{"compound": "reaction Pt(CH3)2(CO)2* → Pt(CH3)2(CO)* + CO* on Si-terminated PtSi(011) (axes b < a < c) precovered with 2.5 H per nm²", "system": "simulation cell of 1.58 nm² in the surface plane", "method": "harmonic transition-state theory on r2SCAN+rVV10//rev-vdW-DF2", "remark": "the same calculation in rev-vdW-DF2 missed its lab check on clean surfaces' barriers; it may split as it lands; only an estimate, as no saddle converged; may be too fast, as any rise to the separated fragments isn't counted", "decadic logarithm of the forward rate coefficient in s⁻¹ at 200 °C": 9.8, "decadic logarithm of the forward rate coefficient in s⁻¹ at 300 °C": 10.3, "decadic logarithm of the forward rate coefficient in s⁻¹ at 400 °C": 10.7}
{"compound": "AlH3I(ads) → AlH2I(ads) + H(ads) on Al/Cu-terminated η2-CuAl(001) in the b < c < a axis setting", "method": "harmonic transition-state theory on optB88-vdW//rev-vdW-DF2", "remark": "the same calculation in rev-vdW-DF2 missed its lab check on barriers", "decadic logarithm of the forward rate coefficient in s⁻¹ at 200 °C": 5.9, "decadic logarithm of the forward rate coefficient in s⁻¹ at 300 °C": 7.2, "decadic logarithm of the forward rate coefficient in s⁻¹ at 400 °C": 8.1, "log₁₀(k_−1/s⁻¹), reverse step, per site with θ = 1 for each reacting adsorbate, T = 300 °C": 8.4}
{"compound": "reaction Ni(EtCp)2* → Ni(cyclo[C(CHCH3)CHCHCHCH])(EtCp)* + H* on Al/Ni-terminated NiAl(110) precovered with 4.9 C2H5 per nm²", "system": "simulation cell of 1.64 nm² in the surface plane", "method": "harmonic transition-state theory on r2SCAN+rVV10//rev-vdW-DF2", "remark": "the same calculation in rev-vdW-DF2 missed its lab check on clean surfaces' barriers; may be too fast, as any rise to the separated fragments isn't counted", "decadic logarithm of the forward rate coefficient in s⁻¹ at 200 °C": 2.7, "decadic logarithm of the forward rate coefficient in s⁻¹ at 300 °C": 4.5, "decadic logarithm of the forward rate coefficient in s⁻¹ at 400 °C": 5.8, "log10 γ (reaction probability per gas-phase collision with the surface, no blocking by the layer, 300 °C)": -8.1}
{"compound": "Rh(cyclo[CCH2CH2CHCHCH2CH2CH])* → Rh* + cyclo[CCH2CH2CHCHCH2CH2CH]* on Rh(211) with 15.0 O/nm² preadsorbed", "system": "simulation cell of 1.07 nm² in the surface plane", "method": "harmonic transition-state theory on r2SCAN+rVV10//rev-vdW-DF2", "remark": "the same calculation in rev-vdW-DF2 missed its lab check on clean surfaces' barriers; the surface itself rearranges; the search may have missed a lower arrangement of the layer; a lower path may have been missed; only an estimate, as no saddle converged; the slab's lower magnetic state isn't used", "decadic logarithm of the forward rate coefficient in s⁻¹ at 200 °C": -4.2, "decadic logarithm of the forward rate coefficient in s⁻¹ at 300 °C": -1.1, "decadic logarithm of the forward rate coefficient in s⁻¹ at 400 °C": 1.1}